Computed values

With DFT (r2SCAN), we obtain for tetragonal MgZr$_{2}$ in #139 an elastic shear modulus of 30.5 GPa, a Young's modulus E of 78.6 GPa, a Poisson ratio (ν) of 0.29, a crystal density of 4.92 g/cm³, a hydrostatic bulk modulus of 61.9 GPa and an elastic anisotropy index Aᵁ of 2.6.

With DFT (r2SCAN), we obtain for tetragonal Ni$_{2}$ZnAl in #123 an elastic shear modulus of 52.2 GPa, a Young's modulus E of 142 GPa, a Poisson ratio (ν) of 0.36, a crystal density of 7.47 g/cm³, a hydrostatic bulk modulus of 173 GPa and an elastic anisotropy index Aᵁ of 13.

With r²SCAN+rVV10, we obtain for Sn2TaSe6 in C2/m an elastic shear modulus of 18.4 GPa, a Young's modulus E of 46.4 GPa, a Poisson ratio (ν) of 0.26, a crystal density of 6.35 g/cm³, a hydrostatic bulk modulus of 25.6 GPa and an elastic anisotropy index Aᵁ of 5.2.

With DFT (r2SCAN), we obtain for monoclinic Ti$_{3}$ZnIn in #12 an elastic shear modulus of 36.3 GPa, a Young's modulus E of 97.3 GPa, a Poisson ratio (ν) of 0.34, a crystal density of 6.17 g/cm³, a hydrostatic bulk modulus of 101 GPa and an elastic anisotropy index Aᵁ of 13.

Calculations on tetragonal Mg$_{2}$TiRh$_{4}$Ga in #123 with DFT (r2SCAN) yield an elastic shear modulus of 88.0 GPa, a Young's modulus E of 226 GPa, a Poisson ratio (ν) of 0.29, a crystal density of 8.47 g/cm³, a hydrostatic bulk modulus of 176 GPa and an elastic anisotropy index Aᵁ of 0.01.

With DFT (r2SCAN), we obtain for orthorhombic Er$_{2}$Ni$_{3}$Si$_{5}$ in #72 an elastic shear modulus of 83.3 GPa, a Young's modulus E of 210 GPa, a Poisson ratio (ν) of 0.26, a crystal density of 7.41 g/cm³, a hydrostatic bulk modulus of 148 GPa and an elastic anisotropy index Aᵁ of 0.20.

Calculations on hexagonal V$_{4}$InGaC$_{2}$ in #187 with DFT (r2SCAN) yield an elastic shear modulus of 122 GPa, a Young's modulus E of 298 GPa, a Poisson ratio (ν) of 0.22, a crystal density of 6.84 g/cm³, a hydrostatic bulk modulus of 177 GPa and an elastic anisotropy index Aᵁ of 0.06.

Calculations on trigonal Ti$_{6}$Al$_{2}$N in #164 with DFT (r2SCAN) yield an elastic shear modulus of 74.1 GPa, a Young's modulus E of 188 GPa, a Poisson ratio (ν) of 0.27, a crystal density of 4.33 g/cm³, a hydrostatic bulk modulus of 136 GPa and an elastic anisotropy index Aᵁ of 0.44.

Calculations on EuAl2Ge in Pnma with DFT (r2SCAN) yield an elastic shear modulus of 47.4 GPa, a Young's modulus E of 113 GPa, a Poisson ratio (ν) of 0.19, a crystal density of 5.36 g/cm³, a hydrostatic bulk modulus of 59.7 GPa and an elastic anisotropy index Aᵁ of 0.23.

Calculations on tetragonal Pd$_{8}$Te in #139 with DFT (r2SCAN) yield an elastic shear modulus of 30.3 GPa, a Young's modulus E of 85.8 GPa, a Poisson ratio (ν) of 0.42, a crystal density of 11.6 g/cm³, a hydrostatic bulk modulus of 170 GPa and an elastic anisotropy index Aᵁ of 6.3.

Calculations on Nb5Mo4Rh in P4/mmm with DFT (r2SCAN) yield an elastic shear modulus of 75.2 GPa, a Young's modulus E of 203 GPa, a Poisson ratio (ν) of 0.35, a crystal density of 9.53 g/cm³, a hydrostatic bulk modulus of 226 GPa and an elastic anisotropy index Aᵁ of 0.64.

With DFT (r2SCAN), we obtain for Y2FeRu3 in R-3m an elastic shear modulus of 38.5 GPa, a Young's modulus E of 107 GPa, a Poisson ratio (ν) of 0.38, a crystal density of 8.53 g/cm³, a hydrostatic bulk modulus of 152 GPa and an elastic anisotropy index Aᵁ of 0.49.